First-principles data

YAgSSe (space group Cmm2) was studied in BEEF-vdW, where its enthalpy of formation equals -1.32 eV per atom.